[r2SCAN+rVV10] Tl4TeO5 (P41): density = 9.43 g/cm³, cohesive energy = 3.60 eV/atom